Simulation summary

[rev-vdW-DF2//r2SCAN+rVV10] Si(100)-(2×1):F with one F on each dimer atom, etch step (*Ge)2SiF2 + HF(g) → (*Ge)SiF3 + *GeH (HF breaking the Si-Ge back bond; once the site has reacted with 1 F2; Ge in place of three of the site's Si neighbours), surface unit cell of 1.18 nm² (remark: r2SCAN+rVV10 missed its lab check on barriers): activation barrier (from the adsorbed state) = 1.18 eV, transition-state energy (relative to the separated reactants) = 0.91 eV, reverse barrier = 1.85 eV, overall barrier (largest rise from any state to a later one) = 1.18 eV
[ωB97M-V//r2SCAN+rVV10] silanol-terminated SiO2(101) in the α-cristobalite structure, αOH = 4.9 OH/nm² (single silanols only), reaction O-HfCl3* + N2H4 → O-HfCl2(NHNH2)* + HCl (co-reactant's ligand exchange; following O-H* + HfCl4 → O-HfCl3* + HCl; the grafted Hf is bonded to one O and one OH of the surface), surface cell area 1.63 nm² (remark: r2SCAN+rVV10 missed its lab check on barriers; the saddle may be that of another motion): activation barrier (from the adsorbed state) = 1.75 eV, transition-state energy (relative to the separated reactants) = 0.37 eV, reverse barrier (from the adsorbed products) = 0.06 eV, overall barrier (largest rise from any state to a later one, desorption included) = 1.98 eV